Calculated properties

## Fe2O12P3V (C2/c)
r2SCAN+U results
log moment slope with log volume: 0.11
hydrostatic bulk modulus: 156 GPa